Calculated properties

| crystal | symmetry | case | functional | remark | result |
|---|---|---|---|---|---|
| gaseous Ge(NH2) | - | name: amidogermanium | binary-encounter-Bethe (BEB) theory on Hartree-Fock orbitals with an ωB97M-V threshold | this method missed its lab check | maximum total electron ionization cross section σ_max 6.79 Å² |
| 1T-SnS₂ monolayer, free-standing, with one top-side S point vacancy and one Sr atom | - | - | rev-vdW-DF2 on r2SCAN+rVV10 geometries | the same calculation in r2SCAN+rVV10 missed its lab check; a lower state that displaces an atom of the sheet isn't counted | energy change from an adatom on the pristine sheet to the most stable site -0.75 eV |
| amorphous phase of In-Ga-Zn-O with 1:3:6 cation stoichiometry | - | Zn atom (bonded to 4 O; 2.98 Å from the defect) at an O vacancy (charge 0; the missing O was bonded to 1 Ga and 3 Zn; nearest metals Ga at 1.6 Å, Zn at 1.7 Å, Zn at 1.8 Å, Zn at 2.7 Å and Zn at 3.0 Å) | r2SCAN | not checked against measurements; a learned potential made the glass; with the core hole its sign may differ | Zn 1s BE shift (initial state only) vs. mean Zn BE of the defect-free film -0.35 eV; ΔEB(Zn 1s, initial state) with respect to the same site in the defect-free cell -0.05 eV |
| indium phosphide | F-43m, #216 | P knock-on, 144-atom simulation box at 0 K, one trajectory at recoil energy 14.3 eV, 4 bonded In neighbours, knock-on along [-0.2 -1 -0.57] at 29° to the direction towards one of them, In atom 2.2 Å forward along the recoil axis and 1.2 Å off it | r2SCAN molecular dynamics | - | E_kin of the PKA at 433.84 fs 0.20 eV; E_kin of the PKA at 652.87 fs 0.19 eV |
| MgO | Fm-3m | Sc on Mg's site next to a vacancy of Mg, in its lowest form at each charge | DD-r2SCAN | the supercell may bias an open shell's anisotropy; not checked against measurements | lower bound over defect orientations of the formation energy change per unit tensile biaxial strain in the (001) plane, charge +1, Fermi level at VBM -111 meV/%; biaxial strain coefficient of the defect formation energy ((001) plane, tensile positive), highest value over all orientations, charge state +1, Fermi energy at the valence-band edge -79 meV/%; minimum ∂E_form/∂ε over orientations, uniaxial tension along [110] with lateral relaxation, charge state +1, Fermi level at Ev -52 meV/%; upper limit over orientations of the formation energy vs. tensile strain slope, uniaxial stress along [110], charge +1, Fermi energy at the valence band edge -25 meV/% |
| second transition state in the aqueous cleavage of the Si-Si bond of Si(OH)2-Si on an edge of a ten-atom cage cut from silicon and capped with H, as on a (100) face (a cluster model of silicon) by F⁻ with NH4⁺ | - | 3 further explicit waters, etchant at 1 mol/L, its parts already together, associative path; at this point: Si-Si breaks | ωB97M-V/SMD//B3LYP-D4 | - | WBI(Si–Si_leaving) 0.34; intrinsic atomic orbital (IAO) charge on the Si center 1.47 e; IAO charge q(Si) of the leaving atom -0.36 e |
| protolytic ligand substitution of ZrCl₄(g) with CH₃C(O)OH(g) that produces Zr(CH₃C(O)O)Cl₃(g) and releases HCl(g) | - | - | ωB97M-V//ωB97X-D3(BJ) | this method missed its lab check on transition metals' reaction enthalpies | H(products) − H(reactants) at 298 K -16.7 kJ mol⁻¹; Gibbs free energy of the products relative to the reactants at 100 °C and 1 bar -12.2 kJ mol⁻¹; Gibbs free energy of the products relative to the reactants at 200 °C and 1 bar -10.6 kJ mol⁻¹; Gibbs free energy of the products relative to the reactants at 300 °C and 1 bar -9.1 kJ mol⁻¹; Gibbs free energy of the products relative to the reactants at 400 °C and 1 bar -7.6 kJ mol⁻¹ |
| tantalum diboride | P6/mmm, #191 | Ga replacing B (Ga_B) | RPBE on r2SCAN geometries | not checked against measurements | defect formation energy of dissolved Ga, chemical potentials fixed by bulk Ga and bulk B 3.95 eV |
| HfO₂-on-SiO₂ dielectric stack on the (110) surface of silicon | - | O atom (bonded to 2 Hf at 1.89 to 2.06 Å with an angle of 132°; 3.4 Å from the defect's centre; 3.2 Å into the amorphous HfO2 from the SiO2/HfO2 interface nearest the channel's lower face) at interstitial H (charge -1; 3.7 Å into the amorphous HfO2 from the SiO2/HfO2 interface nearest the channel's lower face) in a stack | PBEsol ΔSCF on HSE06 geometries | atoms' shifts narrowly missed their lab check; one small model of the interface; includes a wider rearrangement of the stack; includes this model's interface dipole | O 1s XPS peak shift on the binding-energy scale, measured from the mean position inside the defect-free amorphous SiO₂ covering the top of the channel -2.63 eV; initial-state effect on the O 1s core-level shift relative to the mean O 1s line of pristine amorphous SiO₂ on the channel's upper face -1.37 eV; O 1s shift, final-state (screening) part, relative to the mean line inside the defect-free amorphous SiO₂ on the upper face of the channel -1.26 eV |
| an extra In atom in amorphous W2C | - | relaxed from the largest voids, mean over sites | RPBE on r2SCAN geometries | not checked against measurements; a learned potential made the glass; an estimate, as the glass settled further at some sites | E_sol (ref. bulk In) 2.47 eV |
| Hf₂Si₂O₅N₂ in non-crystalline form | - | reaction Si-N + H2 → Si-H + H-N of one molecule with one Si-N bond, for a single 1.78 Å bond selected for a low-lying final state, target Si attached to 3 O and 1 N, leaving N 3-fold coordinated by Si at 116° and 120° to the bond | PBE0-D3(BJ) on r2SCAN+rVV10 geometries | a learned potential made the glass | computed E_LUMO − E_HOMO at Γ for the starting cell without the molecule 4.96 eV; computed zone-centre energy gap of the cell before the neighbouring molecule reacts 4.98 eV; computed transition-state band gap at Γ 5.00 eV; computed Eg (supercell, Γ, product state) 4.94 eV |
| Y/Ta co-substituted Pca2₁ HfO₂ (Y on 6.25% of cation sites, Ta on 6.25% of cation sites) | - | polar-phase (001) in-plane lattice, ε∥ = +2%, this phase in its lowest-energy epitaxial orientation, single quasirandom Hf₂₈Y₂Ta₂O₆₄ supercell | r2SCAN+rVV10 | - | effective CN of Y 6.7; average bond length lav of Y 2.271 Å; effective CN of Hf 6.6; average bond length lav of Hf 2.139 Å; effective CN of Ta 6.3; average bond length lav of Ta 2.045 Å |
| NH₃* + O* -> NH₂* + OH* on Si/Ti-terminated Ti₅Si₃ (0001) | - | - | rev-vdW-DF2 | this method missed its lab check; the program warned about an electronic state; an adsorbed atom has sunk below the surface | activation energy relative to the separately adsorbed reactants 1.90 eV |
| interstitial O defect in the near-interface region of an amorphous HfO₂/monolayer MoS₂ stack | - | 0.1 Å into the monolayer MoS2 from interface 2, bonded to 3 Hf at charge +2, bonded to 3 Hf at charge -2 | r2SCAN+rVV10 | one site in one model; shallow levels aren't counted; includes a wider rearrangement of the stack; the defect moves or rebonds away from this site; a charge that is stable in HSE06 wasn't tried in r2SCAN; its depth differs with its charge | thermodynamically stable charge state for a Fermi energy at the VBM of single-layer MoS₂ 0.00 e; stable charge state with the Fermi level at the conduction band minimum of monolayer MoS₂ -2 e |
| MgZnSe2 | P-4m2 | Au on Mg's site, an ordered alloy | DD-RSH-CAM | - | nearest-neighbor Au-Se distance (charge state +1) 2.52 Å; gold displacement from the lattice site in the +1 charge state 0.04 Å |
| α-cristobalite SiO2(101) with 4.9 single silanols per nm² | - | band of the bend of OH bonded to Si (mixed with the Si-O stretch of OH bonded to Si; one mode per cell) at the reacting site after the step O-MoCl4* + H2S → O-MoCl3(SH)* + HCl (earlier: MoCl5 binds at O-H and loses Cl as HCl), 1.6 nm² cell | PBEsol | such values missed their lab check in r2SCAN+rVV10; the product may have lower forms | band position (harmonic approximation) 986 cm^-1 |
| sinoite (disilicon dinitride oxide) | - | Al-P pair (Al_Si–P_Si), lowest-energy configuration for each charge state | r2SCAN | not checked against measurements | algebraically smallest eigenvalue of Pij, the elastic dipole tensor, in the 0 charge state (positive if the crystal expands) 0.5 eV; second-largest principal component of the elastic dipole tensor for charge state 0 (positive if the defect expands the lattice) 1.2 eV; P1 in the 0 charge state (elastic dipole principal values ordered P1 ≥ P2 ≥ P3, positive for dilatation of the crystal) 3.1 eV |
| an antiparallel bilayer of H-WTe2 on SnS2 sliding from AbC AcA to AbC BaB stacking | - | sites lettered from the bottom, anions in capitals, strained to a common lattice | rev-vdW-DF2 | not checked against measurements; rough, as the gap is nearly or fully closed | change in electrostatic potential difference across the slab (vacuum above minus vacuum below) 62.4 mV; switchable vertical polarization in 2D (half the absolute difference in areal dipole density between the two states) 0.276 pC/m |
| Si vacancy near the SiO₂/Si₀.₇₅Ge₀.₂₅(001) interface (Si₀.₇₅Ge₀.₂₅ strained to Si) | - | 0.9 Å into Si₀.₇₅Ge₀.₂₅ from interface no. 1, site having 2 O and 2 Si atoms as bonding partners | HSE06 | one site in one model; the defect moves or rebonds away from this site; includes a wider rearrangement of the stack; not converged with the cell's size; this method missed its lab check | vertical transition level relative to the valence band maximum of Si₀.₇₅Ge₀.₂₅, q = 0 → -1 0.77 eV; Franck-Condon relaxation energy in charge state -1 after the vertical transition from 0 0.13 eV; vertical transition level relative to the valence band maximum of Si₀.₇₅Ge₀.₂₅, q = -1 → 0 0.53 eV; Franck-Condon relaxation energy in charge state 0 after the vertical transition from -1 0.12 eV; mass-weighted atomic displacement on charge capture or emission, ΔQ (0/-1) 2.2 amu^½ Å |
| (2×2)-O/Ru(0001) (0.25 ML, hcp hollow) | - | Ti atom (in Br3Ti; bonded to 3 Br, and to O and 2 Ru of the surface) of reacted TiBr4 (split into Br3Ti (on O and Ru) and Br (on Ru)), 0.99 nm⁻² coverage | r2SCAN ΔSCF on r2SCAN+rVV10 geometries | its lab check passed, but had no case like this; its calibration, in a metal, may not carry over; other products may be lower; less sure for a transition metal in a compound | Ti 2p3/2 core-level binding energy (CLBE, Fermi-level reference, aligned to one measured peak) 455.16 eV |
| one Cd atom on free-standing monolayer 1H-WSe2 with a vacancy of one W and all its six Se neighbours | - | - | rev-vdW-DF2 on r2SCAN+rVV10 geometries | the same calculation in r2SCAN+rVV10 missed its lab check; the empty opening is metastable | adsorption energy at the most stable site, relative to the isolated atom (positive = bound) 3.08 eV; energy change from an adatom on the pristine sheet to the most stable site -2.92 eV |
| single quintuple layer of In₂S₂Se in the α-In₂Se₃ type with S-In-S-In-Se atomic sheets from the bottom | - | vs. polar structure (tetrahedral metal below), AbCaB phase with octahedral metals and centred middle anion, lattice relaxed separately | r2SCAN | not checked against measurements | ΔE relative to the polar phase 105.52 meV per 5-atom cell |
| a-InZnO (In:Zn = 1:2) | - | O atom (neighbours Zn at 2.05 Å (which has 5 O), In at 2.18 Å (5 O), In at 2.25 Å (6 O), In at 2.31 Å (5 O); 3.13 Å from the defect) at an O vacancy with one H 2.0 Å away (charge 0; as H on metal; the missing O was bonded to 2 In and 2 Zn; the metals nearest to the vacant site are Zn at 1.9 Å, In at 2.0 Å, In at 2.2 Å, Zn at 3.0 Å and Zn at 3.3 Å) | HSE06 on r2SCAN geometries | not checked against measurements; a learned potential made the glass; it may ionize in a larger cell; this form is never the stable one in HSE06 | one-third of the trace of the ¹⁷O hyperfine tensor -41.0 MHz; principal ¹⁷O HFCC (smallest in magnitude) -32.7 MHz; principal ¹⁷O hyperfine coupling constant of intermediate magnitude -33.0 MHz; ¹⁷O hyperfine principal value (largest in magnitude) -57.3 MHz |
| hexagonal boron nitride | - | B-O pair (B_N–O_N), at the measured lattice, charge 0, spin 1/2, about C1 symmetry, nucleus: N with 3 B at 1.44 to 1.45 Å, 3.27 Å from the atom with the most spin, the higher in isotropic coupling's size of 2 such | HSE06 | - | smallest-magnitude principal value of the ¹⁴N hyperfine tensor 3.02 MHz; intermediate-magnitude principal value of the ¹⁴N hyperfine tensor 3.08 MHz; principal ¹⁴N hyperfine coupling constant of largest magnitude 6.13 MHz; core contribution to A_iso(¹⁴N) -0.86 MHz |